First-principles data

[MACE-MPA-0 (machine-learned potential)] Ta2S5 (C2/c, #15): energy of formation = -0.76 eV/atom
[PET-MAD-S 1.6 (machine-learned potential)] V2PdCuS4 (P312) (remark: without LO-TO splitting): top optical phonon = 501 cm-1